r2SCAN on r2SCAN+rVV10 geometries gives one CO2 molecule in amorphous porous organosilicate (SiCOH) with a 2:3 molar ratio of methyl groups to silicon (Si27C18O45H54 structural model) (at one cell's bottleneck, centred 2.64 Å from the nearest atom of the undisturbed glass, closest contact C to H 2.75 Å) (remark: not checked against measurements; the glass is a bond-switching model; one of the path's saddles is unconfirmed, so the barrier may be too low; a lower path may be missing) an energy barrier for permeation from the gas phase to the highest saddle point on the most favourable path through the glass of -0.04 eV and a migration energy E_m (deepest site to the peak of the lowest-barrier path across the glass) of 0.13 eV.